At the DFT-LDA level, Hf<sub>2</sub>TaNbGe<sub>2</sub> [Immm, no. 71] shows a DOS within ~0.4 eV of E<sub>F</sub> of 0.490 states/eV per atom.
At the r2SCAN meta-GGA level, Ca<sub>2</sub>Pd<sub>6</sub>Si [R-3m, no. 166] shows a DOS within ~0.2 eV of E<sub>F</sub> of 0.214 states/eV per atom.